When the reaction SiHCl3(g) → SiCl3* + H* (dissociative adsorption) at the two atoms of the upper terrace's last dimer (bare Si and bare Si) on otherwise H-covered Si(001)-2×1 with rebonded SB steps (4.73 nm² cell) is calculated with transition-state theory on rev-vdW-DF2//r2SCAN+rVV10 (remark: r2SCAN+rVV10 missed its lab check on barriers), the log10 of the rate constant of crossing the barrier in s⁻¹ (from the adsorbed state, 800 °C) is 10.0 and the log10 of the rate constant of crossing the barrier in s⁻¹ (from the adsorbed state, 1000 °C) is 10.3.
When the Zn–vacancy pair (V_Cu–Zn_Cu) in fcc copper (at the lowest point of the migration energy curve) is calculated with r2SCAN (remark: a rival form or path lies close; the same calculation in PBEsol missed its lab check), the relaxation volume is -2.1 Å³.
We ran RPBE on a coherent epitaxial Os film on Ag(110) (remark: the same calculation in r2SCAN+rVV10 missed its lab check on wetting) and found that its energy per atom to add monolayer 1 from the unstrained bulk metal (negative if it wets) is 3.63 eV, its change in surface energy from the first monolayer, against the bulk metal is 4.64 J/m², its binding energy per atom of the first monolayer against free atoms (positive if bound) is 3.96 eV and its energy per atom to bury the first monolayer under the substrate's top layer is -0.70 eV.
We ran r2SCAN+rVV10 on initially bare a-Al2O3 with 5.4 HF adsorbed per nm² (cell area 1.11 nm²) (remark: a rebuilt layer, which a real surface needn't reach; from a provisional projection; one patch of a glass that a learned potential made; the slab may be too thin) and found that its mean ICOHP of the intact back bonds to O before the modification (surface Al bonded to 1 F of the added atoms) is -6.12 eV and its mean ICOHP of the intact back bonds to O after the modification (surface Al bonded to 1 F of the added atoms) is -5.81 eV.
When HBr* + * → Br* + H* on Mo(111), with * a surface site is calculated with rev-vdW-DF2 (remark: not checked against measurements), the reaction energy (each species adsorbed separately) is -2.49 eV.
We ran r2SCAN+rVV10 on the etch step (*Ge)(*Si)(*SiCl)GeCl + HCl(g) → (*Si)(*SiCl)GeCl2 + *GeH (HCl breaking the Ge-Ge back bond) on Si0.5Ge0.5(100)-(2×1):Cl (one Cl per dimer atom) (at the Ge that starts bonded to Cl at 2.16, Si at 2.40, Si at 2.47 and Ge at 2.44 Å, whose 2.44 Å bond breaks, 1.22 nm² cell) (remark: one random arrangement of the alloy) and found that its change in the cell's outward dipole (at the transition state, from the surface before the step) is 0.02 e Å, its Hirshfeld charge of the reacting Cl atom (at the transition state) is 0.00 e, its Hirshfeld charge of the reacting H atom (at the transition state) is 0.01 e and its change in the cell's outward dipole (with the products adsorbed, from the surface before the step) is -0.04 e Å.
We ran r2SCAN+rVV10 on the reaction 1/2 H2(g) → H(surface) on initially bare TiN(100), after adsorbing 16.8 H per nm² (0.71 nm² cell) (remark: not checked against measurements; a rebuilt layer, which a real surface needn't reach) and found that its mean reaction energy (from zero up to this coverage) is 0.01 eV and its mean reaction energy (from 11.2 per nm² up to this coverage) is -0.09 eV.
We ran CCSD(T)//ωB97X-D3(BJ) on the bimolecular gas-phase insertion step SiCl2 + SiCl(CH3)3 → CH3SiCl(CH3)SiCl2CH3 and found that its reaction enthalpy at 298 K is -144.4 kJ/mol.
When an extra Ba atom in amorphous InGaZnO4 (charge +2, mean over cells) is calculated with PBEsol on r2SCAN geometries (remark: not checked against measurements; a learned potential made the glass; a lower path may be missing), the barrier to migrate 10 Å from its lowest site is 3.91 eV.
We ran scalar-relativistic Hartree-Fock on the Tc + Ir system (two neutral atoms in free space) (different orbitals for different spins, lowest state found) (remark: unlike r2SCAN's) and found that its net number of unpaired spins (0.35 Å apart) is 2, its net number of unpaired spins (0.4 Å apart) is 4, its net number of unpaired spins (0.45 Å apart) is 4, its net number of unpaired spins (0.8 Å apart) is 6, its net number of unpaired spins (0.9 Å apart) is 6 and its net number of unpaired spins (1 Å apart) is 6.
When (cyclopentadienyl)tris(dimethylamido)hafnium adsorbed on a full inhibitor layer of acetylacetone (enol) (bound by Hacac → C5H7O2* + ½ H2; 2.7 per nm²) on clean (110) surface of tungsten (supercell area of 1.48 nm²) is calculated with r2SCAN+rVV10, the shortest distance from the molecule's Hf to an inhibitor's H is 3.14 Å, the height of the precursor's Hf above the undisturbed layer's top heavy atom is 3.6 Å and the net Bader charge of the adsorbed molecule is 0.01 e.
When Sc on the In site in rhombohedral indium gallium zinc oxide (#160) is calculated with HSE06, the only stable charge is 0.00 e.